Calculated properties

crystal & space group & case & functional & result \\
\hline
Hf₂ZnIn & P4/mmm & - & MS-PBEl & near-Fermi-level density of states (DOS, window half-width ≈ 0.2 eV) 0.839 states/eV per atom \\
NbCu₂ & - & (110) surface slab, roughly 10 Å in thickness, a {100} face of the cubic parent, outermost copper substituted with silver & hybrid DFT (HSE06) & near-Fermi-level density of states (DOS, window half-width ≈ 0.2 eV) 0.616 states/eV per atom \\
V₂IrTe₆ & C2/m & - & DFT (r2SCAN) & near-Fermi-level density of states (DOS, window half-width ≈ 0.2 eV) 0.384 states/eV per atom; spin polarization around the Fermi energy 33.96 %; maximum local spin moment 2.019 Bohr magnetons \\
Mg₅Rh₆Bi(010) slab & Cmmm & 13.2 Å thick film & HISS & near-Fermi-level density of states (DOS, window half-width ≈ 0.2 eV) 0.284 states/eV per atom \\
LaRhPdSbAs & - & (100) surface slab, roughly 9 angstroms thick, using the ordered phase's crystallographic axes & hybrid DFT (HSE06) & near-Fermi-level density of states (DOS, window half-width ≈ 0.2 eV) 0.425 states/eV per atom \\
Ti2VSn & P4/mmm & (110) surface, 7.0 Å film & DFT-PBEsol & near-Fermi-level density of states (DOS, window half-width ≈ 0.2 eV) 1.309 states/eV per atom \\
rutile MoO₂ & P4₂/mnm & - & DFT (LDA) & near-Fermi-level density of states (DOS, window half-width ≈ 0.2 eV) 0.850 states/eV per atom; spin polarization around the Fermi energy 31.35 %; maximum local spin moment 1.263 Bohr magnetons \\
FePt₂Au & - & (11-20) surface slab, roughly 8 Å in thickness, outermost Au sites occupied by Ag & hybrid DFT (HSE06) & near-Fermi-level density of states (DOS, window half-width ≈ 0.2 eV) 0.274 states/eV per atom; spin polarization around the Fermi energy -33.67 %; maximum local spin moment 3.451 Bohr magnetons \\
Ti₂GeN & R-3m & - & vdW-DF2 & near-Fermi-level density of states (DOS, window half-width ≈ 0.2 eV) 0.662 states/eV per atom; Fermi-surface average of vF 3.801 10⁵ m/s \\
In3Sb2 & P-3m1 & (10-10) surface, 8.5 Å film & DFT (LDA) & near-Fermi-level density of states (DOS, window half-width ≈ 0.2 eV) 0.429 states/eV per atom \\
TaMoSi(10-10) slab & P-62m & 17.9 Å thick film & v2-sregTM & near-Fermi-level density of states (DOS, window half-width ≈ 0.2 eV) 0.472 states/eV per atom \\
HfPd₂Au₆ & - & (100) surface slab, roughly 12 angstroms thick, using the ordered phase's crystallographic axes & HSEsol & near-Fermi-level density of states (DOS, window half-width ≈ 0.2 eV) 0.364 states/eV per atom \\
TiAl₁₂(001) slab & Im-3 & 3.8 Å thick film & DFT (r2SCAN) & near-Fermi-level density of states (DOS, window half-width ≈ 0.2 eV) 0.652 states/eV per atom \\
Ti₂CrRh(110) slab & P4/mmm & 4.2 Å thick film & DFT (LDA) & near-Fermi-level density of states (DOS, window half-width ≈ 0.2 eV) 1.417 states/eV per atom \\
TaVCrC2 & R3m & (11-20) surface, 8.9 Å film & hybrid DFT (HSE06) & near-Fermi-level density of states (DOS, window half-width ≈ 0.2 eV) 0.248 states/eV per atom; spin polarization around the Fermi energy 1.06 %; maximum local spin moment 2.250 Bohr magnetons \\
Nb5S4 & I4/m & (101) surface, 9.3 Å film & AM05 & near-Fermi-level density of states (DOS, window half-width ≈ 0.2 eV) 0.663 states/eV per atom \\
FeAuZn & P4/nmm & - & DFT (r2SCAN) & near-Fermi-level density of states (DOS, window half-width ≈ 0.2 eV) 0.453 states/eV per atom; spin polarization around the Fermi energy -38.02 %; maximum local spin moment 2.832 Bohr magnetons \\
MgHfNiZn & F-43m & (110) surface, 8.9 Å film & DFT-PBEsol & near-Fermi-level density of states (DOS, window half-width ≈ 0.2 eV) 0.641 states/eV per atom \\
Hf₂Zr₇ & P-62m & - & DFT-PBEsol & near-Fermi-level density of states (DOS, window half-width ≈ 0.2 eV) 1.111 states/eV per atom; Hill shear modulus 40.35 GPa; E_VRH 106.9 GPa; single-crystal elastic constant C11 163.6 GPa; single-crystal elastic constant C12 90.90 GPa; single-crystal elastic constant C13 52.37 GPa \\
SrMnNiGe₂ & I-4m2 & - & HSE12s & near-Fermi-level density of states (DOS, window half-width ≈ 0.2 eV) 0.345 states/eV per atom; spin polarization around the Fermi energy 20.13 %; maximum local spin moment 4.099 Bohr magnetons \\
Mg₂La₃In(101) slab & P4/mmm & 14.8 Å thick film & hybrid DFT (HSE06) & near-Fermi-level density of states (DOS, window half-width ≈ 0.2 eV) 0.807 states/eV per atom \\
NbCoGe(001) slab & Pnma & 10.6 Å thick film & hybrid DFT (HSE06) & near-Fermi-level density of states (DOS, window half-width ≈ 0.2 eV) 0.396 states/eV per atom \\
Ag₂Te₂S & C2/m & - & hybrid DFT (HSE06) & near-Fermi-level density of states (DOS, window half-width ≈ 0.2 eV) 0.351 states/eV per atom \\
Ba2NiGe & R3m & (11-20) surface, 4.3 Å film & mTASK & near-Fermi-level density of states (DOS, window half-width ≈ 0.2 eV) 0.896 states/eV per atom \\